SrBa2Cl6 (P-62m) (sheared by +1.5% between the [1-100] and [0001] axes) was studied in r2SCAN+D3(BJ)-ATM, where its energy relative to the unstrained cell equals 0.419 meV/atom and its shear stress equals 0.325 GPa.

Within PBEsol, SnLi2GeSe3S (Cm) ((100) plane strained biaxially by +1.6%) is found to have an energy relative to the unstrained cell of 2.540 meV/atom and a mean in-plane stress, positive in tension of 1.119 GPa.

InCl (Cmcm) ((001) plane strained biaxially by +1.5%) was studied in LDA, where its energy relative to the unstrained cell equals 0.384 meV/atom and its mean in-plane stress, positive in tension equals 0.371 GPa.

Within TPSS, Al3AsSb2 (I-4m2) ((001) plane strained biaxially by -1.2%) is found to have an energy relative to the unstrained cell of 2.274 meV/atom and a mean in-plane stress, positive in tension of -1.097 GPa.

PbZrBa2O6 (Fm-3m) (+0.5% [111] uniaxial strain) was studied in r2SCAN, where its energy relative to the unstrained cell equals 0.234 meV/atom and its uniaxial stress, positive in tension equals 0.981 GPa.

SnSe2O6 (P2_1/c) ((100) plane strained biaxially by -2.4%) was studied in r2SCAN, where its energy relative to the unstrained cell equals 3.015 meV/atom and its mean in-plane stress, positive in tension equals -1.413 GPa.

Cd4S2SeTe (R3m) (+0.75% [1-100] uniaxial strain) was studied in Stillinger-Weber (force field), where its energy relative to the unstrained cell equals 0.363 meV/atom and its uniaxial stress, positive in tension equals 0.560 GPa.

hexagonal diamond Si ((0001) plane strained biaxially by -0.75%) was studied in LDA, where its energy relative to the unstrained cell equals 1.628 meV/atom and its mean in-plane stress, positive in tension equals -1.791 GPa.